[rSCAN] Ni3Cu5 in P4mm, +2% uniaxial strain along [110]: DOS near EF (about ±0.2 eV) = 0.847 states/eV per atom
[PBEsol] Sr2IrPt3Tl4 in P-4m2: DOS near EF (about ±0.2 eV) = 0.449 states/eV per atom
[LDA] OsNi6Cu in P4/mmm: DOS near EF (about ±0.2 eV) = 1.266 states/eV per atom
[optB86b-vdW] Pt₄Pd₂Ge₃ in Amm2, uniaxial [010] strain of +1%: DOS near EF (about ±0.2 eV) = 0.236 states/eV per atom
[PBEsol] WNbB₂ in Amm2: DOS near EF (about ±0.2 eV) = 0.367 states/eV per atom
[vdW-DF-cx] Co2Ag3Al3 in P4/mmm, at 2.5 GPa: DOS near EF (about ±0.2 eV) = 0.501 states/eV per atom, spin polarization near the Fermi level = 6.48 %, largest local spin magnetic moment μ_spin = 0.360 μ_B
[r²SCAN-L] TiIrNi2Ge2 in P4mm: DOS near EF (about ±0.2 eV) = 1.048 states/eV per atom
[r2SCAN] InPt₄Ce in F4̄3m, biaxial ε∥ = +2%, (001) plane: DOS near EF (about ±0.2 eV) = 0.806 states/eV per atom, total energy per atom referenced to zero strain = 9.566 meV per atom, average in-plane stress (tensile positive) = 3.944 GPa
[WC] InAuNi₄ in C2/m, under 2.5 GPa: DOS near EF (about ±0.2 eV) = 1.237 states/eV per atom
[r²SCAN+D3(BJ)-ATM] ordered AgCdIn₀.₅Ga₀.₅ in Pm, biaxial ε∥ = +3.6%, (001) plane: DOS near EF (about ±0.2 eV) = 0.328 states/eV per atom, total energy per atom referenced to zero strain = 12.99 meV per atom, average in-plane stress (tensile positive) = 2.747 GPa
[PBEsol+D3] SnAu₂Sb in P4/mmm, uniaxial [110] strain of +0.8%: DOS near EF (about ±0.2 eV) = 0.450 states/eV per atom, Fermi velocity averaged over the Fermi surface = 11.25 10⁵ m/s
[HSE12s] Pt₅Co₃ in P4/mmm: DOS near EF (about ±0.2 eV) = 0.294 states/eV per atom, spin polarization near the Fermi level = -15.18 %, largest local spin magnetic moment μ_spin = 2.559 μ_B
[HSE12s] RhPdMg₄ in Cmmm: DOS near EF (about ±0.2 eV) = 0.299 states/eV per atom
[OFR2] RuMoSi in P6̄m2: DOS near EF (about ±0.2 eV) = 0.363 states/eV per atom, Fermi velocity averaged over the Fermi surface = 5.341 10⁵ m/s
[LDA] Ti2GaC in R3m, +1% uniaxial strain along [1-100]: DOS near EF (about ±0.2 eV) = 0.336 states/eV per atom, Fermi velocity averaged over the Fermi surface = 4.291 10⁵ m/s
[r2SCAN] W₅Cr₂ in C2/m, (010) in-plane biaxial strain of +2.4%, no out-of-plane cell relaxation: DOS near EF (about ±0.2 eV) = 0.483 states/eV per atom, average in-plane stress (tensile positive) = 15.44 GPa